* amorphous Si3N4 with 4.3 F and 4.3 NH per nm², etch step (*N)SiF3 + COF2(g) → *N(COF) + SiF4(g) (COF2 breaking the last Si-N back bond; once the site has reacted with 2 HF), at the Si that starts bonded to F at 1.57, F at 1.58, F at 1.58 and N at 1.67 Å, whose 1.67 Å bond breaks, 1.16 nm² cell: r2SCAN+rVV10 (remark: one patch of a glass that a learned potential made; one site of one small amorphous model; the surface is metastable, as it has a lower form) Hirshfeld charge at the saddle point on the Si atom taking part in the reaction 0.57 e, Hirshfeld charge at the saddle point on the C atom taking part in the reaction 0.28 e, Hirshfeld charge at the saddle point on the F atom taking part in the reaction -0.06 e